Computed values

We ran PET-OMat-S (machine-learned potential) on AgLi3I4 (space group #38) and found that its bulk elastic modulus is 16 GPa.
We ran PBEsol on Rh2MoMn (space group #123) (remark: not the ground state) and found that its bulk elastic modulus is 211 GPa.
We ran PBEsol on InAl3N3Sb (space group Cm) (remark: doubtful: the cell may not be fully relaxed) and found that its bulk elastic modulus is 72 GPa.
When Pt2Nb3 (space group #194) is calculated with r2SCAN, the bulk elastic modulus is 184 GPa.